Computed values

S₂Se₅Sn₇ [No. 12], (110) face, 8.1 Å film
functional: GGA-PBEsol
VBM depth below vacuum: 4.77 eV

zinc-blende CdTe [F-43m], (110) surface, 18.4 Å film
functional: GGA-PBEsol
VBM depth below vacuum: 5.23 eV
measured: ionisation energy 5.78 eV ((110) face, photothreshold)

monoclinic ClKO₃, (010) face, 8.4 Å film
functional: GGA-PBEsol
VBM depth below vacuum: 6.66 eV

rutile-type O₂Zr, (100) face, 9.7 Å film
functional: LDA
VBM depth below vacuum: 7.88 eV